Computed values

diamond cubic Si, defect pair of substitutional tin and substitutional nitrogen, q = -1, point group Cs, approximately C_3v; PBEsol at r2SCAN's lattice; mean distance from N to 3 Si neighbours (for the defect's N, 64-site cell, one k-point) 1.850 Å